Fe1 P4 Si4 (#1) was studied in AMSET without the carriers' screening of phonons (r²SCAN's bands fitted to HSE06's, with spin-orbit coupling), where its polar optical phonon (POP) fraction of intrinsic hole scattering at 900 K equals 90 %, its best-to-worst-axis S²σ ratio at 900 K from AMSET, at the hole concentration that maximises the best-axis S²σ equals 2.4, its AMSET best-axis power factor S²σ at optimal hole doping at 900 K equals 44.9 μW/(cm K²), its AMSET-predicted p-type electrical conductivity at a carrier density of 10¹⁹ cm⁻³ and T = 900 K equals 26 S/cm and its AMSET-calculated mobility at 900 K for a hole concentration of 10¹⁹ cm⁻³ equals 16 cm²/(V s).

TeSe3O (P1) was studied in AMSET without the carriers' screening of phonons (r²SCAN's bands fitted to HSE06's, with spin-orbit coupling), where its polar optical phonon (POP) fraction of intrinsic hole scattering at 900 K equals 82 %, its best-to-worst-axis S²σ ratio at 900 K from AMSET, at the hole concentration that maximises the best-axis S²σ equals 4.0, its AMSET best-axis power factor S²σ at optimal hole doping at 900 K equals 5.0 μW/(cm K²), its AMSET-predicted p-type electrical conductivity at a carrier density of 10¹⁹ cm⁻³ and T = 900 K equals 4 S/cm and its AMSET-calculated mobility at 900 K for a hole concentration of 10¹⁹ cm⁻³ equals 3 cm²/(V s).

Within AMSET without the carriers' screening of phonons (r²SCAN's bands fitted to HSE06's, with spin-orbit coupling), B1 Ca1 N3 Sr2 (#123) is found to have a polar optical phonon (POP) fraction of intrinsic hole scattering at 900 K of 98 %, a best-to-worst-axis S²σ ratio at 900 K from AMSET, at the hole concentration that maximises the best-axis S²σ of 64.7, an AMSET best-axis power factor S²σ at optimal hole doping at 900 K of 5.8 μW/(cm K²), an AMSET-predicted p-type electrical conductivity at a carrier density of 10¹⁹ cm⁻³ and T = 900 K of 3 S/cm and an AMSET-calculated mobility at 900 K for a hole concentration of 10¹⁹ cm⁻³ of 2 cm²/(V s).

Ag1 Ga1 S5 Zn3 (#1) was studied in AMSET without the carriers' screening of phonons (r²SCAN's bands fitted to HSE06's, with spin-orbit coupling), where its polar optical phonon (POP) fraction of intrinsic hole scattering at 900 K equals 94 %, its best-to-worst-axis S²σ ratio at 900 K from AMSET, at the hole concentration that maximises the best-axis S²σ equals 2.1, its AMSET best-axis power factor S²σ at optimal hole doping at 900 K equals 6.3 μW/(cm K²), its AMSET-predicted p-type electrical conductivity at a carrier density of 10¹⁹ cm⁻³ and T = 900 K equals 3 S/cm and its AMSET-calculated mobility at 900 K for a hole concentration of 10¹⁹ cm⁻³ equals 2 cm²/(V s).

Cu2 Ga2 Se3 Te1 (#5) was studied in AMSET without the carriers' screening of phonons (r²SCAN's bands fitted to HSE06's, with spin-orbit coupling), where its polar optical phonon (POP) fraction of intrinsic hole scattering at 900 K equals 93 %, its best-to-worst-axis S²σ ratio at 900 K from AMSET, at the hole concentration that maximises the best-axis S²σ equals 1.1, its AMSET best-axis power factor S²σ at optimal hole doping at 900 K equals 32.8 μW/(cm K²), its AMSET-predicted p-type electrical conductivity at a carrier density of 10¹⁹ cm⁻³ and T = 900 K equals 32 S/cm and its AMSET-calculated mobility at 900 K for a hole concentration of 10¹⁹ cm⁻³ equals 20 cm²/(V s).

O3 Pb1 Si1 (#148) was studied in AMSET without the carriers' screening of phonons (r²SCAN's bands fitted to HSE06's, with spin-orbit coupling), where its polar optical phonon (POP) fraction of intrinsic hole scattering at 900 K equals 97 %, its best-to-worst-axis S²σ ratio at 900 K from AMSET, at the hole concentration that maximises the best-axis S²σ equals 1.2, its AMSET best-axis power factor S²σ at optimal hole doping at 900 K equals 3.2 μW/(cm K²), its AMSET-predicted p-type electrical conductivity at a carrier density of 10¹⁹ cm⁻³ and T = 900 K equals 13 S/cm and its AMSET-calculated mobility at 900 K for a hole concentration of 10¹⁹ cm⁻³ equals 8 cm²/(V s).

rhombohedral Al4C3 (R-3m) was studied in AMSET without the carriers' screening of phonons (r²SCAN's bands fitted to HSE06's, with spin-orbit coupling), where its polar optical phonon (POP) fraction of intrinsic hole scattering at 900 K equals 86 %, its best-to-worst-axis S²σ ratio at 900 K from AMSET, at the hole concentration that maximises the best-axis S²σ equals 5.6, its AMSET best-axis power factor S²σ at optimal hole doping at 900 K equals 18.5 μW/(cm K²), its AMSET-predicted p-type electrical conductivity at a carrier density of 10¹⁹ cm⁻³ and T = 900 K equals 5 S/cm and its AMSET-calculated mobility at 900 K for a hole concentration of 10¹⁹ cm⁻³ equals 3 cm²/(V s).

Within AMSET without the carriers' screening of phonons (r²SCAN's bands fitted to HSE06's, with spin-orbit coupling), As1 Mg1 P1 Si1 (#24) is found to have a polar optical phonon (POP) fraction of intrinsic hole scattering at 900 K of 87 %, a best-to-worst-axis S²σ ratio at 900 K from AMSET, at the hole concentration that maximises the best-axis S²σ of 1.2, an AMSET best-axis power factor S²σ at optimal hole doping at 900 K of 19.5 μW/(cm K²), an AMSET-predicted p-type electrical conductivity at a carrier density of 10¹⁹ cm⁻³ and T = 900 K of 18 S/cm and an AMSET-calculated mobility at 900 K for a hole concentration of 10¹⁹ cm⁻³ of 11 cm²/(V s).

Within AMSET without the carriers' screening of phonons (r²SCAN's bands fitted to HSE06's, with spin-orbit coupling), chalcopyrite-type ZnSiP2 is found to have a polar optical phonon (POP) fraction of intrinsic hole scattering at 900 K of 86 %, a best-to-worst-axis S²σ ratio at 900 K from AMSET, at the hole concentration that maximises the best-axis S²σ of 1.0, an AMSET best-axis power factor S²σ at optimal hole doping at 900 K of 58.6 μW/(cm K²), an AMSET-predicted p-type electrical conductivity at a carrier density of 10¹⁹ cm⁻³ and T = 900 K of 47 S/cm and an AMSET-calculated mobility at 900 K for a hole concentration of 10¹⁹ cm⁻³ of 30 cm²/(V s).

MgZn2O3 (Cmc21) was studied in AMSET without the carriers' screening of phonons (r²SCAN's bands fitted to HSE06's, with spin-orbit coupling), where its polar optical phonon (POP) fraction of intrinsic hole scattering at 900 K equals 91 %, its best-to-worst-axis S²σ ratio at 900 K from AMSET, at the hole concentration that maximises the best-axis S²σ equals 1.7, its AMSET best-axis power factor S²σ at optimal hole doping at 900 K equals 6.7 μW/(cm K²), its AMSET-predicted p-type electrical conductivity at a carrier density of 10¹⁹ cm⁻³ and T = 900 K equals 1 S/cm and its AMSET-calculated mobility at 900 K for a hole concentration of 10¹⁹ cm⁻³ equals 1 cm²/(V s).

Within AMSET without the carriers' screening of phonons (r²SCAN's bands fitted to HSE06's, with spin-orbit coupling), Mg1 Te3 Zn2 (#9) is found to have a polar optical phonon (POP) fraction of intrinsic hole scattering at 900 K of 92 %, a best-to-worst-axis S²σ ratio at 900 K from AMSET, at the hole concentration that maximises the best-axis S²σ of 1.1, an AMSET best-axis power factor S²σ at optimal hole doping at 900 K of 14.4 μW/(cm K²), an AMSET-predicted p-type electrical conductivity at a carrier density of 10¹⁹ cm⁻³ and T = 900 K of 22 S/cm and an AMSET-calculated mobility at 900 K for a hole concentration of 10¹⁹ cm⁻³ of 14 cm²/(V s).

Within AMSET without the carriers' screening of phonons (r²SCAN's bands fitted to HSE06's, with spin-orbit coupling), Mg8 N6 Zn1 (#193) is found to have a polar optical phonon (POP) fraction of intrinsic hole scattering at 900 K of 95 %, a best-to-worst-axis S²σ ratio at 900 K from AMSET, at the hole concentration that maximises the best-axis S²σ of 22.6, an AMSET best-axis power factor S²σ at optimal hole doping at 900 K of 9.6 μW/(cm K²), an AMSET-predicted p-type electrical conductivity at a carrier density of 10¹⁹ cm⁻³ and T = 900 K of 2 S/cm and an AMSET-calculated mobility at 900 K for a hole concentration of 10¹⁹ cm⁻³ of 1 cm²/(V s).